Q: What does r2SCAN give for cubic C (carbon) (Fd-3m, no. 227) ([221] tensile deformation with full transverse and shear relaxation)?
A: The length of the most stretched C–C bond at 0% tensile strain is 1.541 Å, the length of the most stretched C–C bond at 1% tensile strain is 1.555 Å, the length of the most stretched C–C bond at 2.5% tensile strain is 1.576 Å, the length of the most stretched C–C bond at 5% tensile strain is 1.614 Å, the length of the most stretched C–C bond at 7.5% tensile strain is 1.657 Å and the length of the most stretched C–C bond at 10% tensile strain is 1.707 Å.